[r²SCAN] ordered Sc₀.₂₅In₀.₃₇₅Ga₀.₃₇₅N (Cm), neutral missing indium atom (site 2 of 3), 32-atom supercell, referenced to the pure elements: formation enthalpy = 6.03 eV
[PBEsol] Ca₃LaNi₈ (R3m), neutral missing nickel atom (site 1 of 4), 36-atom supercell, referenced to the pure elements: formation enthalpy = 1.47 eV
[BEEF-vdW] Sr₂SnGe₂ (P4/mbm), neutral germanium-on-tin antisite, 30-atom supercell, referenced to the pure elements (remark: doubtful: it includes the strain energy of another functional's geometry): formation enthalpy = 0.41 eV
[BEEF-vdW] BaSrCaFeO6 (F-43m), neutral H interstitial, 30-atom cell, from the pure elements (remark: doubtful: it includes the strain energy of another functional's geometry): formation enthalpy = -1.46 eV
[AM05] V₂Pd (Fd3̄m), neutral interstitial hydrogen, V-rich limit, 24-atom supercell (remark: doubtful: it includes the strain energy of another functional's geometry): formation enthalpy = 0.04 eV
[MACE-MPA-0 (machine-learned potential)] LaTlSe2 (R-3m), neutral La vacancy, 28-atom cell, from the pure elements: formation enthalpy = 6.91 eV
[r²SCAN] BaCa₄Zn (P4/mmm), neutral interstitial hydrogen, 24-atom supercell, referenced to the pure elements: formation enthalpy = -0.84 eV
[HSE06] La2Y2Sn2O (I4/mmm), neutral O interstitial, 35-atom cell, from the pure elements (remark: doubtful: it includes the strain energy of another functional's geometry): formation enthalpy = -4.70 eV
[r2SCAN+rVV10] Ti₄Fe₃Pd (P4/mmm), neutral missing iron atom (site 1 of 3), 32-atom supercell, referenced to the pure elements (remark: doubtful: it includes the strain energy of another functional's geometry): formation enthalpy = 1.72 eV
[HSE06+D3(BJ)] Pt₃SnSeS₇ (Cm), neutral missing sulfur atom (site 4 of 7), 24-atom supercell, referenced to the pure elements (remark: doubtful: it includes the strain energy of another functional's geometry): formation enthalpy = 2.82 eV
[PBEsol] MnIn₂SnO₆ (R3), neutral manganese self-interstitial, 40-atom supercell, referenced to the pure elements: formation enthalpy = 3.54 eV
[r²SCAN] Sc3Sb2S (P-3m1), neutral Sb-on-Sc antisite (next to 6 Sb), 24-atom cell, from the pure elements: formation enthalpy = 3.62 eV